Simulation summary

DFT-r2SCAN run on Ti₄Au₃Sn₂ [C2/m] finished: mean Bader effective charge Q_B of Ti = 1.19 e, mean Bader effective charge Q_B of Au = -1.30 e, mean Bader effective charge Q_B of Sn = -0.41 e
DFT-r2SCAN run on Mg₃IrSn₃ [P6₃/mmc] finished: mean Bader effective charge Q_B of Mg = 1.53 e, mean Bader effective charge Q_B of Ir = -3.46 e, mean Bader effective charge Q_B of Sn = -0.37 e
DFT-r2SCAN run on CsAm(SO4)2 [P-3] finished: mean Bader effective charge Q_B of Cs = 0.93 e, mean Bader effective charge Q_B of Am = 2.29 e, mean Bader effective charge Q_B of S = 4.09 e, mean Bader effective charge Q_B of O = -1.43 e
r²SCAN+rVV10 run on K₂MnZr₂Te₆ [C2/m] finished: mean Bader effective charge Q_B of K = 0.80 e, mean Bader effective charge Q_B of Mn = 1.04 e, mean Bader effective charge Q_B of Zr = 1.84 e, mean Bader effective charge Q_B of Te = -1.05 e
DFT-r2SCAN run on Sr₂Pt₃Si₅ [Ibam] finished: mean Bader effective charge Q_B of Sr = 1.37 e, mean Bader effective charge Q_B of Pt = -1.56 e, mean Bader effective charge Q_B of Si = 0.39 e
r²SCAN+rVV10 run on Ba₃InSe₄Br [I4/mcm] finished: mean Bader effective charge Q_B of Ba = 1.48 e, mean Bader effective charge Q_B of In = 1.14 e, mean Bader effective charge Q_B of Se = -1.19 e, mean Bader effective charge Q_B of Br = -0.81 e
DFT-r2SCAN run on Hf6CoP2 [P-62m] finished: mean Bader effective charge Q_B of Hf = 1.01 e, mean Bader effective charge Q_B of Co = -2.07 e, mean Bader effective charge Q_B of P = -1.98 e
DFT-r2SCAN run on ordered IrSn₀.₅Ge₀.₅ [P2₁/c] finished: mean Bader effective charge Q_B of Ir = -0.76 e, mean Bader effective charge Q_B of Sn = 0.91 e, mean Bader effective charge Q_B of Ge = 0.61 e